Computed values

We ran WC on hexagonal CdYZn4 (P6/mmm, No. 191) and found that its mean density of states in a window of roughly ±0.2 eV centred on E_F is 0.463 states/eV per atom.